DFT results

| crystal | symmetry | functional | result | measured |
|---|---|---|---|---|
| AgVTeO5 | P21/c | DFT-HSE06 | calculated Eg^dir 3.95 eV; calculated Eg (with SOC) 3.80 eV; calculated Eg^dir (with SOC) 3.89 eV | - |
| KBaYB₂O₆ | R3m | DFT-r2SCAN | calculated Eg^dir 4.75 eV | - |
| NaLiPbCl₄ (sodium lithium lead chloride) | Imma | r2SCAN+rVV10 | calculated Eg^dir 4.19 eV; calculated Eg (with SOC) 3.48 eV | - |
| hcp Kr | P6₃/mmc | DFT-HSE06 | calculated Eg^dir 8.68 eV; calculated Eg (with SOC) 8.44 eV; calculated Eg^dir (with SOC) 8.44 eV | Kr (solid, Fm-3m): band gap = 11.7 eV (20 K, optical absorption), band gap = 11.61 eV |
| C₄H₆N₂O₃ | P2₁2₁2₁ | DFT-HSE06 | calculated Eg^dir 4.96 eV; calculated Eg (with SOC) 4.93 eV | - |
| Na₃CrCl₆ (sodium chromium chloride) | P3̄1c | DFT-HSE06 | calculated Eg^dir 4.35 eV | - |
| SrPdF₄ (strontium palladium fluoride) | Fddd | DFT-HSE06 | calculated Eg^dir 3.47 eV; calculated Eg (with SOC) 3.31 eV | - |
| MnAlF₅ (manganese aluminum fluoride) | Cmcm | DFT-HSE06 | calculated Eg^dir 6.08 eV | - |
| CuAlI2Br2 | C2 | r2SCAN+rVV10 | calculated Eg^dir 2.96 eV; calculated Eg (with SOC) 2.90 eV | - |
| KLuCuS₃ (potassium lutetium copper sulfide) | Cmcm | DFT-HSE06 | calculated Eg^dir 0.73 eV | - |
| Ba₂Cu₂ThTe₅ (barium copper thorium telluride) | C2/m | DFT-HSE06 | calculated Eg^dir 0.89 eV; calculated Eg (with SOC) 0.51 eV; calculated Eg^dir (with SOC) 0.82 eV | - |
| Mg₄ZrN₄ (magnesium zirconium nitride) | P1̄ | GW (G0W0 from r2SCAN) | calculated Eg^dir 2.82 eV; VBM quasiparticle weight Z 0.75; spectral weight of the quasiparticle peak at the CBM 0.81; calculated Eg (with SOC) 2.65 eV; calculated Eg^dir (with SOC) 2.82 eV | - |